Simulation summary

Na3OCl [Pm-3m] by r2SCAN+rVV10 -> net magnetization 0.00 μB per atom
MoB [Pmma] by r2SCAN meta-GGA -> net magnetization 0.00 μB per atom